zinc-blende BP, boron-site sodium, 1E20 defects/cm3, defect charge +1 e, 1 unpaired e⁻, Na relaxed away from the ideal site, free-carrier scattering not included; r2SCAN + T-matrix and Boltzmann transport (remark: this method missed its lab check on dopants that give free carriers; leaves out scattering by the defect's spin or reorientation; rough, as its spin state depends on the k-points; rough, as an atom is too loosely held to be harmonic; its structure depends on the supercell's size); lattice thermal conductivity at room temperature with defect scattering from the mass difference only: 405 W/mK; phonon thermal conductivity at room temperature with defect-induced force-constant changes but no mass difference: 123 W/mK
α-Ga₂O₃, fluorine interstitial defect, charge state -1, free-carrier scattering neglected, defect concentration 1 × 10²⁰ cm⁻³, directionally averaged; r2SCAN + T-matrix and Boltzmann transport (remark: this method missed its lab check on dopants that give free carriers; the defect's scattering is probably a little low); κL (300 K, boundary MFP 20 nm): 5.56 W/mK; κL (300 K, boundary MFP 100 nm): 8.56 W/mK; κL (300 K, boundary MFP 1000 nm): 12.7 W/mK
bixbyite In₂O₃, indium-site chromium, 1×10²⁰ uncharged defects per cm³ on C2 indium positions, spin state with 2S = 3; r2SCAN + T-matrix and Boltzmann transport (remark: this method missed its lab check; leaves out scattering by the defect's spin or reorientation); lattice thermal conductivity at room temperature with defect scattering from the mass difference only: 13.1 W/mK; phonon thermal conductivity at room temperature with defect-induced force-constant changes but no mass difference: 13.1 W/mK
zinc-blende InAs [F-43m], H on As's site, neutral, H relaxed off the site, like an interstitial beside a vacancy, 1e20 defects/cm³; r2SCAN + T-matrix and Boltzmann transport (remark: this method missed its lab check; the host's gap nearly or wholly closes in this functional); lattice thermal conductivity at room temperature with defect scattering from the mass difference only: 20.8 W/mK; phonon thermal conductivity at room temperature with defect-induced force-constant changes but no mass difference: 9.15 W/mK
beta-N₄Si₃, silicon-site potassium, charge state -3, off-site K (interstitial–vacancy-like), free-carrier scattering neglected, defect concentration 1×10²⁰ cm⁻³; HSE06 (partly with r2SCAN force constants) + T-matrix and Boltzmann transport (remark: the same calculation in r2SCAN missed its lab check on dopants that give free carriers; the defect's scattering is probably a little low; this method makes the pure crystal's conductivity far too high; rough, as a distortion around the defect is nearly unstable); lattice thermal conductivity perpendicular to the c axis at room temperature: 63.0 W/mK; lattice thermal conductivity along the c axis at room temperature: 104 W/mK
wurtzite AlN [P63mc], interstitial Fe, charge +3, 1 unpaired electron, no free-carrier scattering, 1e20 defects/cm³, averaged over directions; HSE06 (partly with r2SCAN force constants) + T-matrix and Boltzmann transport (remark: the same calculation in r2SCAN missed its lab check on dopants that give free carriers; the defect's scattering is probably a little low; leaves out scattering by the defect's spin or reorientation); κL (300 K, boundary MFP 20 nm): 25.4 W/mK; κL (300 K, boundary MFP 100 nm): 50.2 W/mK; κL (300 K, boundary MFP 1000 nm): 89.3 W/mK
3C-SiC [F-43m], interstitial Cr, charge +1, 5 unpaired electrons, no free-carrier scattering, 1e20 defects/cm³; PBEsol (partly with r2SCAN force constants) + T-matrix and Boltzmann transport (remark: the same calculation in r2SCAN missed its lab check on dopants that give free carriers; the defect's scattering is probably a little low; leaves out scattering by the defect's spin or reorientation; may not be converged in the phonon mesh); κL (300 K, boundary MFP 20 nm): 26.6 W/mK; κL (300 K, boundary MFP 100 nm): 54.7 W/mK; κL (300 K, boundary MFP 1000 nm): 97.1 W/mK
C [Fd-3m], Ba on C's site, charge -2, no free-carrier scattering, 1e20 defects/cm³; r2SCAN + T-matrix and Boltzmann transport (remark: this method missed its lab check on dopants that give free carriers); lattice thermal conductivity at room temperature with defect scattering from the mass difference only: 513 W/mK; phonon thermal conductivity at room temperature with defect-induced force-constant changes but no mass difference: 562 W/mK
zinc-blende SeZn, selenium-site tin, charge state 0, 2 unpaired spins; r2SCAN + T-matrix and Boltzmann transport (remark: this method missed its lab check; leaves out scattering by the defect's spin or reorientation; rough, as its electronic state depends on the k-points; rough, as a distortion around the defect is nearly unstable); lattice thermal conductivity at room temperature for a defect concentration of 1 × 10¹⁷ cm⁻³: 18.1 W/mK; lattice thermal conductivity at room temperature for a defect concentration of 1 × 10¹⁸ cm⁻³: 17.3 W/mK; kL (300 K, defect conc. 1e19 cm⁻³): 14.3 W/mK; phonon thermal conductivity at room temperature and a defect density of 1 × 10²⁰ cm⁻³: 7.96 W/mK; phonon thermal conductivity at room temperature and a defect density of 1 × 10²¹ cm⁻³: 2.43 W/mK
zinc-blende AlP [F-43m], Cr on Al's site, charge +1, 2 unpaired electrons, no free-carrier scattering, 1e20 defects/cm³; PBEsol (partly with r2SCAN force constants) + T-matrix and Boltzmann transport (remark: the same calculation in r2SCAN missed its lab check on dopants that give free carriers; the defect's scattering is probably a little low; leaves out scattering by the defect's spin or reorientation); phonon thermal conductivity at room temperature with defect-induced force-constant changes but no mass difference: 64.8 W/mK
GaInO₄Zn [R3m, #160], zinc-site gadolinium, ordered host, 1×10²⁰ defects per cm³ in charge state +1, excluding free-carrier scattering; PBEsol (partly with r2SCAN force constants) + T-matrix and Boltzmann transport (remark: the same calculation in r2SCAN missed its lab check on dopants that give free carriers; the defect's scattering is probably a little low; the real, disordered material conducts heat much less well); lattice thermal conductivity perpendicular to the c axis at room temperature: 17.4 W/mK; lattice thermal conductivity along the c axis at room temperature: 11.9 W/mK
zinc-blende GaSb [F4̄3m, #216], antimony-site oxygen, charge state -1, off-center O, free-carrier scattering neglected; r2SCAN + T-matrix and Boltzmann transport (remark: this method missed its lab check on dopants that give free carriers; the defect's scattering is probably a little low); lattice thermal conductivity at room temperature for a defect concentration of 1 × 10¹⁷ cm⁻³: 36.1 W/mK; lattice thermal conductivity at room temperature for a defect concentration of 1 × 10¹⁸ cm⁻³: 34.8 W/mK; kL (300 K, defect conc. 1e19 cm⁻³): 27.0 W/mK; phonon thermal conductivity at room temperature and a defect density of 1 × 10²⁰ cm⁻³: 12.2 W/mK; phonon thermal conductivity at room temperature and a defect density of 1 × 10²¹ cm⁻³: 3.90 W/mK
Ge-I, tellurium on a lattice site, electrically neutral; HSE06 (partly with r2SCAN force constants) + T-matrix and Boltzmann transport (remark: the same calculation in r2SCAN missed its lab check; from a small supercell, whose images affect the defect strongly; the force constants are rough); lattice thermal conductivity at room temperature for a defect concentration of 1 × 10¹⁷ cm⁻³: 66.4 W/mK; lattice thermal conductivity at room temperature for a defect concentration of 1 × 10¹⁸ cm⁻³: 65.6 W/mK; kL (300 K, defect conc. 1e19 cm⁻³): 59.8 W/mK; phonon thermal conductivity at room temperature and a defect density of 1 × 10²⁰ cm⁻³: 39.6 W/mK; phonon thermal conductivity at room temperature and a defect density of 1 × 10²¹ cm⁻³: 15.6 W/mK
wurtzite OZn, zinc-site antimony, orientation-averaged, 1E20 defects/cm3, defect charge +2 e, 1 unpaired e⁻, free-carrier scattering not included; r2SCAN + T-matrix and Boltzmann transport (remark: this method missed its lab check on dopants that give free carriers; the defect's scattering is probably a little low; leaves out scattering by the defect's spin or reorientation); κL (300 K, boundary MFP 20 nm): 8.13 W/mK; κL (300 K, boundary MFP 100 nm): 12.6 W/mK; κL (300 K, boundary MFP 1000 nm): 15.9 W/mK
diamond cubic Si [Fd-3m], interstitial Ru, neutral, 2 unpaired electrons; HSE06 (partly with r2SCAN force constants) + T-matrix and Boltzmann transport (remark: the same calculation in r2SCAN missed its lab check; leaves out scattering by the defect's spin or reorientation; rough, as it's largely extrapolated to long waves; from a small supercell, whose images affect the defect strongly); phonon thermal conductivity at room temperature and a defect density of 1 × 10²¹ cm⁻³: 24.7 W/mK